{"compound": "H-capped InP(001)-2×2", "system": "neutral Te atom on P's site, dimers with one H each, 1.39 nm² simulation cell", "method": "r2SCAN+rVV10", "remark": "the dopant has lost some of that site's bonds", "mean length of the Te atom's bonds to the host (in the top atomic layer (a threefold site next to one anion)) [Å]": 2.80}